Calculated properties

Ag4Cd3Sn2Se9 [P1] by r2SCAN+rVV10 -> theoretical density 5.72 g/cm³, formation energy ΔEcp relative to the most competing phases 39 meV per atom, atomisation energy per atom 3.06 eV per atom, density of states at the Fermi level 0.01 per eV per atom
antimony telluride (Sb2Te3) [P-3m1] by r2SCAN+rVV10 -> net magnetization 0.0 μ_B/atom
Ag2CdSiTe4 [I-4], (110) slab by r2SCAN+rVV10 -> surface energy σ 0.5 J/m²
NaSbClF3 [Pbca] by DFT-r2SCAN -> net magnetization 0.0 μ_B/atom
perovskite calcium stannate, (121) slab by DFT-r2SCAN -> surface energy σ 1.4 J/m²
mercury(II) hydroxide fluoride (Hg(OH)F) [P212121], (010) slab by HSE06, as a correction to r2SCAN+rVV10 -> ionization energy (HSE06) 7.61 eV, electron affinity χ calculated with HSE06 4.90 eV
YGeTe3 [C2/m], (100) slab by r2SCAN+rVV10 -> workfunction 5.6 eV
HgCdO2 [C2/m], (11-1) surface by DFT-r2SCAN -> ionisation energy 5.3 eV